Calculated properties

When tetragonal NbMoCo6 (P4/mmm, no. 123) is calculated with PBEsol, the net magnetic moment μ is 0.42 μB per atom.
We ran r²SCAN on cubic Au3TaSe4 (P-43m, no. 215) (remark: without LO-TO splitting) and found that its highest Γ-point phonon frequency is 236 cm⁻¹.